Simulation summary

## D0c AlPt3, substitutional Sb on the Al site (SbAl), sublattice concentration 1/8
OFR2 results
density of states within about 0.4 eV of the Fermi level: 0.486 states/eV per atom